DFT results

## gaseous GeCl2(NH3), name: amminedichlorogermanium
ωB97M-V//ωB97X-D3(BJ) results
change in the cation's energy on relaxing from the neutral's geometry: -0.62 eV

## gaseous BHF2, name: difluoroborane
ωB97M-V//ωB97X-D3(BJ) results
remark: DFT may falsely share the charge between the ion's pieces
change in the cation's energy on relaxing from the neutral's geometry (the cation is much stretched): -1.12 eV

## gaseous InH3(OH2), name: aquatrihydridoindium
ωB97M-V//ωB97X-D3(BJ) results
change in the cation's energy on relaxing from the neutral's geometry (the cation is in loosely held pieces): -1.11 eV

## gaseous Ge(OMe)3, name: trimethoxogermanium
ωB97M-V//ωB97X-D3(BJ) results
change in the cation's energy on relaxing from the neutral's geometry: -1.26 eV
change in the anion's energy on relaxing from the neutral's geometry: -0.97 eV

## gaseous WF3Cl, name: chlorotrifluorotungsten
ωB97M-V//ωB97X-D3(BJ) results
remark: a ground state's spin is unsure
change in the cation's energy on relaxing from the neutral's geometry: -0.90 eV
change in the anion's energy on relaxing from the neutral's geometry: -0.67 eV

## gaseous GaEt2Cl, name: chlorodiethylgallium
ωB97M-V//ωB97X-D3(BJ) results
change in the cation's energy on relaxing from the neutral's geometry: -0.66 eV

## gaseous BH2(iPr), name: isopropylborane
ωB97M-V//ωB97X-D3(BJ) results
change in the cation's energy on relaxing from the neutral's geometry: -1.17 eV

## gaseous SeH(NH2), name: amidohydridoselenium
ωB97M-V//ωB97X-D3(BJ) results
change in the cation's energy on relaxing from the neutral's geometry: -0.90 eV

## gaseous Co(acac)3, name: tris(acetylacetonato)cobalt
ωB97M-V//ωB97X-D3(BJ) results
change in the cation's energy on relaxing from the neutral's geometry: -0.40 eV
change in the anion's energy on relaxing from the neutral's geometry: -1.52 eV

## gaseous IrO3, name: iridium trioxide
ωB97M-V//ωB97X-D3(BJ) results
change in the cation's energy on relaxing from the neutral's geometry: -0.30 eV
change in the anion's energy on relaxing from the neutral's geometry: -0.23 eV

## gaseous C2F3I, name: trifluoroiodoethylene
ωB97M-V//ωB97X-D3(BJ) results
change in the cation's energy on relaxing from the neutral's geometry: -0.32 eV

## gaseous SiF2(OSiH3), name: difluoro(siloxo)silicon
ωB97M-V//ωB97X-D3(BJ) results
change in the cation's energy on relaxing from the neutral's geometry: -1.75 eV
change in the anion's energy on relaxing from the neutral's geometry: -0.90 eV

## gaseous PtHMe3, name: hydridotrimethylplatinum
ωB97M-V//ωB97X-D3(BJ) results
change in the cation's energy on relaxing from the neutral's geometry: -0.63 eV
change in the anion's energy on relaxing from the neutral's geometry: -0.94 eV

## gaseous Ru(CO)4(PMe3), name: tetracarbonyl(trimethylphosphine)ruthenium
ωB97M-V//ωB97X-D3(BJ) results
change in the cation's energy on relaxing from the neutral's geometry: -1.05 eV

## gaseous GaMe(OiPr), name: isopropoxo(methyl)gallium
ωB97M-V//ωB97X-D3(BJ) results
change in the cation's energy on relaxing from the neutral's geometry: -1.09 eV
change in the anion's energy on relaxing from the neutral's geometry: -0.50 eV

## gaseous Ta(NtBu)(OH), name: (tert-butylimido)(hydroxo)tantalum
ωB97M-V//ωB97X-D3(BJ) results
remark: spin-contaminated
change in the cation's energy on relaxing from the neutral's geometry: -0.13 eV
change in the anion's energy on relaxing from the neutral's geometry: -0.30 eV

## gaseous Rh(O2CH)2, name: bis(formato)rhodium
ωB97M-V//ωB97X-D3(BJ) results
remark: a ground state's spin is unsure
change in the cation's energy on relaxing from the neutral's geometry: -0.29 eV

## gaseous AsI, name: arsenic monoiodide
ωB97M-V//ωB97X-D3(BJ) results
change in the cation's energy on relaxing from the neutral's geometry: -0.09 eV
change in the anion's energy on relaxing from the neutral's geometry: -0.12 eV

## gaseous Hf(OMe)2, name: dimethoxohafnium
ωB97M-V//ωB97X-D3(BJ) results
change in the cation's energy on relaxing from the neutral's geometry: -0.45 eV

## gaseous GaMe2(dmae), name: (2-dimethylaminoethoxo)dimethylgallium
ωB97M-V//ωB97X-D3(BJ) results
change in the cation's energy on relaxing from the neutral's geometry: -0.38 eV

## gaseous BF3(py), name: trifluoro(pyridine)boron
ωB97M-V//ωB97X-D3(BJ) results
change in the cation's energy on relaxing from the neutral's geometry (the cation is in loosely held pieces): -0.75 eV
change in the anion's energy on relaxing from the neutral's geometry: -0.32 eV

## gaseous Co(O)H2, name: dihydridooxocobalt
ωB97M-V//ωB97X-D3(BJ) results
remark: a species has a lower, rearranged form; the neutral has a lower form
change in the cation's energy on relaxing from the neutral's geometry (the cation is rearranged): -5.90 eV

## gaseous Co(EtCp)H, name: (ethylcyclopentadienyl)hydridocobalt
ωB97M-V//ωB97X-D3(BJ) results
remark: spin-contaminated
change in the cation's energy on relaxing from the neutral's geometry (the cation is rearranged): -1.05 eV

## gaseous P(CF3), name: (trifluoromethyl)phosphorus
ωB97M-V//ωB97X-D3(BJ) results
change in the cation's energy on relaxing from the neutral's geometry (the cation is rearranged): -2.49 eV
change in the anion's energy on relaxing from the neutral's geometry: -0.15 eV